amorphous indium gallium zinc oxide with an atomic ratio of In:Ga:Zn = 1:1:4, O atom (of those within 4 Å) whose 1s level changes most at an O vacancy (charge 0)
functional: r²SCAN
remark: such values missed their lab check; a learned potential made the glass; some sites may ionize in a larger cell; some sites include a lasting rearrangement of the glass
¹⁷O NMR quadrupolar coupling magnitude abs(C_Q), averaged over 25 sites: 2.89 MHz
smallest magnitude of C_Q = e²qQ/h for ¹⁷O among 25 sites: 1.03 MHz
unsigned ¹⁷O QCC (C_Q), max. over 25 sites: 5.45 MHz
1σ scatter of absolute ¹⁷O C_Q values over 25 sites: 1.19 MHz
mean absolute ¹⁷O NQCC (C_Q) for the 5 sites with a first coordination shell of 1 Ga and 3 Zn: 2.28 MHz
mean absolute ¹⁷O NQCC (C_Q) for the 3 sites with a first coordination shell of 2 In and 2 Zn: 2.54 MHz

gas-phase reaction BH2N(C(CH3)(NCH3))(CH3) → BHN(C(CH3)(NCH3))(CH3) + H
functional: a collision-limit estimate on PBE0-D3(BJ) with Lindemann falloff
remark: not checked against measurements
log10(k_max / s⁻¹) at 300 °C in 100 Pa N₂, with k_max an upper bound on the rate constant: -13.9

7.6×10²⁰ cm⁻³ Pb-doped SiC (polytype 3C, F-43m, C-site dopant fraction 1.56%), periodic dopants in charge state q = 0, undoped lattice parameters from r2SCAN, w/o SOC
functional: r²SCAN
remark: the same calculation in HSE06 missed its lab check; other states lie between the host-like edges
theoretical energy gap change due to doping, between the band edges of host character: 0.102 eV

hydroxylated m-HfO₂(1̄11) (2.3 terminal OH nm⁻², 2.3 bridging OH nm⁻²), reaction O-H* + Si3H8 → O-SiH2(SiH3)* + SiH4 (first ligand exchange), in-plane supercell area of 1.31 nm²
functional: HSE06-D3(BJ)//r2SCAN+rVV10
lowest unoccupied energy level of the product slab with respect to vacuum, without any gaseous by-product: -1.67 eV